First-principles data

Compound & Space group & System & Theory & Ionization energy [eV] \\
\hline
tetragonal silver indium gallium telluride (Ag2InGaTe4) & I-4, no. 82 & (101) face, Ag termination above Te and Ag, from the bulk band edges & r2SCAN+rVV10 & 5.09 \\
(102)-oriented orthorhombic LaAsTe surface & Pnma, no. 62 & a half layer of As termination above Te, from the bulk band edges & HSE06 & 4.76 \\
(110)-oriented monoclinic Ag2HgGeSeS3 surface & Cm, no. 8 & a half layer of Hg termination above Se, from the bulk band edges & r2SCAN & 5.49 \\
Cs2PaF7 & C2/c & (20-1) surface, ending in F over F, from the bulk band edges & r2SCAN & 8.63 \\